Computed values

At the r2SCAN meta-GGA level, an O atom (bonded to 1 In, 2 Ga and 1 Zn; 3.63 Å from the defect) at interstitial H (charge -1; as a hydroxyl; nearest metals Ga at 2.5 Å, Ga at 2.7 Å, In at 2.8 Å, Ga at 3.2 Å and Zn at 3.2 Å) in amorphous InGaZnO4 (remark: not checked against measurements; a learned potential made the glass; it may ionize in a larger cell; metals trap two of the electrons, and in HSE06 such forms are almost never as stable as charge +1; includes a lasting rearrangement of the glass; without the cell's charged background, about 0.2 eV higher per unit of positive charge; with the core hole its sign may differ) shows an O 1s binding energy shift in the initial-state approximation, relative to the O mean in the pristine film of 0.59 eV and an O 1s binding energy shift in the initial-state approximation, relative to the same atom without the defect of -0.17 eV.